Al4BP5 (R3m), in the Al4BAs5 lattice by HSE → calculated band gap 1.51 eV
Pb2SnS3 (Immm), (010) biaxial strain, ε_∥ = +1.5%, ε_⊥ = 0 by AM05 → energy relative to the unstrained cell 5.260 meV/atom, mean in-plane stress, positive in tension 2.101 GPa
ordered Zr0.5Ti0.5S2Br2 (C2) by r2SCAN+rVV10 → volume 25.3 Å³ per atom
BeAg2SiS4 (I-42m) by r²SCAN → volume 19.1 Å³ per atom
V3S2 (I4/mmm) by WC → density of states within about 0.2 eV of the Fermi level 0.697 states/eV per atom
Rb4Br3I (Cmmm) by r²SCAN → volume 43.8 Å³ per atom
ScAgCuSn (F-43m) by vdW-DF-cx (remark: doubtful: it includes the strain energy of another functional's geometry) → formation energy -0.31 eV per atom
Ba2CrSbO6 (Fm-3m), (111) biaxial strain, ε_∥ = +1.5%, ε_⊥ = 0 by HSE (remark: without LO-TO splitting) → highest zone-center phonon frequency 730 cm⁻¹